Simulation summary

ordered Cd0.5Zn0.5O (Cm, #8) (started as Cm (form 2)) was studied in r²SCAN, where its shortest Cd nearest-neighbor distance equals 2.170 Å.